| formula | space group | case | functional | result |
|---|---|---|---|---|
| monoclinic TiMnO3 | C2/m | - | r2SCAN+U | ⟨μ_spin(Mn)⟩ including induced moments 5 μ_B |
| tetragonal IrOsGdSi2 | I-4m2 | 193Ir Mössbauer spectrum | r2SCAN | iridium isomer shift referenced to metallic iridium 0.02 mm/s |
| orthorhombic Ga3AuLa4 | Pmm2 | - | r2SCAN | free-carrier plasma energy without interband screening 2.45 eV; minimum principal-axis bare plasma energy ħω_p,min 1.97 eV; first (lowest) plasmon energy 12.28 eV; localized surface plasmon resonance quality factor −ε1/ε2 at 633 nm 0.06; solar absorptance αs (opaque) 44 %; visible light transmittance of a 10 nm film 25 % |
| monoclinic VCo2Te3 | P2_1/m | - | r2SCAN+rVV10 | Co 3d projected DOS at the Fermi level (states/eV per Co atom) 0.38; V 3d projected DOS at the Fermi level (states/eV per V atom) 0.32; Te 5s projected DOS at the Fermi level (states/eV per Te atom) 0.005; Te 5p projected DOS at the Fermi level (states/eV per Te atom) 0.20 |
| P4N4Cl8 | P42/n | - | r2SCAN+rVV10 | energy separation between the two highest valence bands 0.00 eV |
| monoclinic CuPtSr3 | P2_1/m | - | r2SCAN | 46 component of the elastic stiffness tensor in Voigt notation -3.0 GPa |
| triclinic ReLi6O6 | P-1 | - | r2SCAN | Re local moment 0.42 μ_B |
| triclinic C8H8N2O2 | P-1 | - | r2SCAN+rVV10 | E_hull 132 meV atom⁻¹; atomisation energy per atom 5.09 eV atom⁻¹; ρ 1.61 g/cm3 |
| ScMgZrZn | P4mm | - | r2SCAN | lightness (L*) 80; a* (CIELAB colour) 3; CIELAB b* 1; C* 3 |
| rhombohedral YI2 | R3m | - | r2SCAN+rVV10 | effective mass of holes in the a–b plane 2.9 m₀; hole effective mass along c 2.9 m₀ |
| Zn7Al | P-6m2 | - | r2SCAN | density of states at the Fermi level 0.21 per eV per atom |
| cavoite (V3CaO7) | - | - | r2SCAN+U | c-axis electron effective mass 6.2 m₀; electron effective mass along [010] 17 m₀ |
| monoclinic AlCsP2SeS6 | C2 | - | r2SCAN+rVV10 | formation energy from the elements -0.76 eV atom⁻¹ |
| La4Si7 | C2221 | - | r2SCAN | lanthanum 5d occupation number per atom 2.2; normalized first moment of the occupied La 5d projected density of states about EF -2.54 eV; lanthanum 4f occupation number per atom 0.2; normalized first moment of the occupied La 4f projected density of states about EF -1.79 eV; silicon 3p occupation number per atom 2.8; normalized first moment of the occupied Si 3p projected density of states about EF -3.33 eV |
| tetragonal Ga6La | P4/nbm | - | r2SCAN | volume 20.3 Å³/atom |
| ReP3 | Pnma | - | HSE06 | theoretical band gap 0.55 eV |